{"formula": "Ga₄GeSb₂Te", "sg": "I4̄2m", "xc": "HSE06+D3", "calculated band gap [eV]": 1.0}
{"formula": "ZnDyKO₃", "sg": "Cmcm", "xc": "HSE06", "remark": "4f levels left out", "calculated band gap [eV]": 4.3}